Within r2SCAN with HSE06 band edges, Zn on S's site in 4H-ZnS (P63mc) (site 2a at 0 0 0.19) (remark: further charges may be stable) is found to have an emission width at 300 K (hole capture at charge +1) of 0.43 eV.
Within r2SCAN with HSE06 band edges, N on O's site in La2Si2O7 (P1) (site 1a at 0.56 0.63 0.11) is found to have an emission width at 300 K (electron capture at charge 0) of 0.80 eV.
N on O's site in BaLa2PdO5 (P4/mbm) (site 8k at 0.36 0.86 0.24) was studied in r2SCAN with HSE06 band edges, where its emission width at 300 K (electron capture at charge 0) equals 0.53 eV.
A substitutional Ni impurity at the Zn site in orthorhombic Ga1 N1 O2 Zn2 (Cmc2₁, orthorhombic) was studied in r2SCAN with HSE06 band edges (remark: further charges may be stable), where its emission width at 300 K (electron capture at charge +1) equals 0.48 eV.